Simulation summary

## orthorhombic Ti₁₆Ga₈Ge₁₆Si₈H in Pmm2, No. 25, no spin
r²SCAN results
formation energy: -0.44 eV per atom